We ran DFT-PBEsol on rock salt Al0.67Sc0.33N with Be on 8.33% of the cation sites and O on 8.33% of the anion sites (stress-free, one quasi-random Al28Sc16Be4N44O4 cell) (remark: the same calculation in r2SCAN+rVV10 missed its lab check) and found that its ΔE vs. wurtzite (B4) is 42.4 meV per formula unit.

We ran PBEsol on r2SCAN+rVV10 geometries on a metal-ferroelectric-metal stack of (111)-oriented Pca2_1 ZrO2 and Mo(111) electrodes at zero bias (abrupt single-domain model, 6 cation planes across the film, bcc Mo lattice-matched to the film by strain, cubic fluorite as the polarization reference) (remark: the same calculation in HSE06 missed its lab check; the electrode is strained by up to 6.8%) and found that its φ_Bn at the interface where P points from the electrode into the film is 0.62 eV, its electron Schottky barrier height with polarization pointing toward the interface is 0.90 eV, its φ_Bp at the interface where P points from the electrode into the film is 3.22 eV and its Schottky barrier for holes Φ_Bp (P toward the contact) is 2.94 eV.

When Zn on Si's site next to Zn on Si's site in diamond cubic Si [Fd-3m] (charge +1, spin 1/2, about C2h symmetry, nucleus: Si with 3 Si at 2.33 to 2.36 Å and 1 Zn at 2.41 Å, 4.05 Å from the atom with the most spin, mean of 4 alike) is calculated with DFT-HSE06 (remark: probably depends on the cell's size; sensitive to the k-mesh; rough, as it's sensitive to the k-mesh; the isotropic part lacks core polarization), the isotropic ²⁹Si hyperfine parameter A_iso is -6.59 MHz and the axial spin-dipolar term b of the ²⁹Si A-tensor (A∥ = a_iso + 2b) is -5.28 MHz.

When O loss from GeOCl2⁺ to give GeCl2⁺ in the gas phase is calculated with ωB97M-V//ωB97X-D3(BJ) (remark: not checked against measurements), the dissociation energy (T = 0 K) is 2.98 eV.

We ran HSE06-D3(BJ)//r2SCAN+rVV10 on the reaction GeH2(g) + H* → GeH3* (insertion in a surface bond) at a surface Ge atom next to Si on H-passivated Si(001)-(2×1) (lateral cell area of 2.36 nm²) (remark: not checked against measurements) and found that its activation energy from the adsorbed state is 0.24 eV, its apparent activation energy (TS relative to the separated reactants) is -0.89 eV and its reverse activation energy is 1.53 eV.

When an O atom (bonded to 1 In and 2 Zn at 1.88 to 2.00 Å) in a-InGaZnO4 (pristine structure from quench run 7) is calculated with DFT-r2SCAN (remark: such values missed their lab check; a learned potential made the glass), the ¹⁷O QCC (C_Q) is 4.96 MHz and the EFG tensor asymmetry is 0.11.

We ran PBE0-D3(BJ)/SMD//B3LYP-D4 with no outer waters on the ligand substitution [Ga(H2O)6]³⁺ + CO3²⁻ → [Ga(HCO3)(OH)(H2O)4]⁺ + H2O in water (ligand, in any protonation state: carbonate) (remark: the same calculation in ωB97M-V/SMD missed its lab check; the method's mean absolute error on like measurements is 8.8 log units) and found that its base-10 logarithm of the binding constant K at 25 °C is 31.0.

We ran DFT-PBEsol on germanium-doped wurtzite GaN (12.5% of the cation sites) with 4.17% compensating cation vacancies (0 GPa, Ga40Ge6N48 quasirandom supercell, single configuration, one polar domain) (remark: not checked against measurements) and found that its elastic stiffness C11 is 317 GPa, its elastic stiffness C12 is 115 GPa, its elastic stiffness C13 is 84 GPa, its elastic stiffness C33 is 349 GPa and its elastic stiffness C44 is 85 GPa.